According to r²SCAN, an In atom (with a share of the trapped electrons; neighbours O at 2.13, 2.18, 2.22 and 2.23 Å; nearest metal Ga at 2.63 Å; 2.56 Å from the defect) at interstitial H (charge -1; as a hydroxyl; nearest metals Zn at 2.3 Å, Ga at 2.3 Å, In at 2.6 Å, Ga at 2.7 Å and Ga at 3.2 Å) in amorphous form of InGaZnO₄ (remark: a learned potential made the glass; it may ionize in a larger cell; metals trap two of the electrons, and in HSE06 such forms are almost never as stable as charge +1; includes a lasting rearrangement of the glass) has a gain of s electrons in the atom's sphere (relative to the same atom without the defect) of 0.12.